First-principles data

| compound | space group | system | method | remark | result |
|---|---|---|---|---|---|
| In2Sb2STe5 | - | freestanding sheet, at the lattice parameters of Bi2Sb2STe5 | HSE06 | - | E_vac − E_CBM 5.0 eV |
| trigonal Sn2Sc2Te5 | P-3m1 | - | rev-vdW-DF2 | doubtful: the gap is so narrow that the bands may be crossed or inverted | calculated E_g^dir 0.561 eV |